Calculated properties

Crystal; Space group; System; Method; Remark; E_form [eV]
orthorhombic Hf4IrZn3; Pmmm; neutral Hf vacancy defect (Vac_{Hf}) (next to 8 Zn), 32-atom simulation cell, with respect to the elemental phases; PET-MAD-S 1.6 (machine-learned potential); -; 1.23
YInSe3; R-3; neutral In vacancy, 30-atom cell, from the pure elements; hybrid DFT (HSE06); doubtful: it includes the strain energy of another functional's geometry; 5.39
trigonal ordered Hf0.5Ti0.5Br3; P-31m; neutral Br vacancy defect (Vac_{Br}), 24-atom simulation cell, with respect to the elemental phases; DFT (r2SCAN); doubtful: it includes the strain energy of another functional's geometry; 3.11
rhombohedral BaMgS2O8; R-3; neutral Mg vacancy defect (Vac_{Mg}), 48-atom simulation cell, with respect to the elemental phases; DFT (LDA); doubtful: it includes the strain energy of another functional's geometry; 11.02
tetragonal Rb2UO4; I4/mmm; neutral U vacancy defect (Vac_{U}), 35-atom simulation cell, with respect to the elemental phases; MACE-MPA-0 (machine-learned potential); -; 19.58
orthorhombic ordered InP0.75Sb0.25; Pmm2; neutral Sb vacancy defect (Vac_{Sb}), 32-atom simulation cell, with respect to the elemental phases; DFT-PBEsol; -; 1.75
monoclinic NiCu3; C2/m; neutral Cu vacancy defect (Vac_{Cu}) (site 1 of 3), 32-atom host supercell, Ni-rich regime; r2SCAN+rVV10; -; 1.59
Ga3PAs2; P3m1; neutral Ga vacancy (site 4 of 6), 36-atom cell, from the pure elements; DFT (LDA); doubtful: it includes the strain energy of another functional's geometry; 3.20
tetragonal ordered Ag3Ta0.5Nb0.5S4; P-4m2; neutral Ag vacancy defect (Vac_{Ag}) (site 3 of 3), 32-atom simulation cell, with respect to the elemental phases; r2SCAN+D3(BJ); -; 1.06
ScAuIn5; P4/mmm; neutral In-on-Au antisite, 28-atom cell, from the pure elements; DFT-PBEsol; -; 1.50
orthorhombic ordered In0.375Ga0.5Al0.125As; Amm2; neutral interstitial H (H_{i}), 32-atom simulation cell, with respect to the elemental phases; hybrid DFT (HSE06); doubtful: it includes the strain energy of another functional's geometry; 1.95
Sc3HfAl8; Cm; neutral Al vacancy (site 4 of 4), 36-atom cell, from the pure elements; r2SCAN+D3(BJ)+SOC; doubtful: it includes the strain energy of another functional's geometry; 2.37
monoclinic TiPt3SSe7; Cm; neutral Se vacancy defect (Vac_{Se}) (site 3 of 7), 24-atom simulation cell, with respect to the elemental phases; optB88-vdW; doubtful: it includes the strain energy of another functional's geometry; 1.64
monoclinic Y4AuGaO; P21/m; neutral Au-on-Ga antisite (Au_{Ga}), 28-atom simulation cell, with respect to the elemental phases; hybrid DFT (HSE06); doubtful: it includes the strain energy of another functional's geometry; -0.14
triclinic Y6BiAs2S3; P-1; neutral S vacancy defect (Vac_{S}) (site 1 of 2), 36-atom simulation cell, with respect to the elemental phases; PET-MAD-S 1.6 (machine-learned potential); -; 4.50
triclinic BaAg2SiSTe3; P1; neutral S-on-Te antisite (S_{Te}) (site 2 of 3), 32-atom simulation cell, with respect to the elemental phases; DFT-PBEsol; -; -0.61
rhombohedral ScInTe2; R3m; neutral interstitial H (H_{i}), 28-atom simulation cell, with respect to the elemental phases; DFT (r2SCAN); -; 0.41
rhombohedral Nb7Rh; R-3m; neutral interstitial H (H_{i}), 32-atom host supercell, Nb-rich regime; DFT (LDA); doubtful: it includes the strain energy of another functional's geometry; -0.65
rhombohedral ordered GeSe0.5Te0.5; R3m; neutral Te vacancy defect (Vac_{Te}), 28-atom simulation cell, with respect to the elemental phases; optB88-vdW; doubtful: it includes the strain energy of another functional's geometry; 2.18
monoclinic Al5NAs4; Cm; neutral As-on-Al antisite (As_{Al}) (site 2 of 5), 50-atom simulation cell, with respect to the elemental phases; DFT-PBEsol; -; 2.18
orthorhombic YSc2In3N6; Pmm2; neutral In vacancy defect (Vac_{In}) (site 3 of 3), 24-atom simulation cell, with respect to the elemental phases; hybrid DFT (HSE06); doubtful: it includes the strain energy of another functional's geometry; 5.46
tetragonal FePtPd2; P4/mmm; neutral Pd-on-Fe antisite (Pd_{Fe}), 32-atom simulation cell, with respect to the elemental phases; DFT-PBEsol; -; 0.17
In5Ga3N8; Pm; neutral Ga-on-In antisite (site 3 of 5), 32-atom cell, from the pure elements; hybrid DFT (HSE06); -; -0.87
tetragonal MnRh4NiGa2; P4/mmm; neutral Ga vacancy defect (Vac_{Ga}) (site 2 of 2), 32-atom simulation cell, with respect to the elemental phases; BEEF-vdW; doubtful: it includes the strain energy of another functional's geometry; 3.16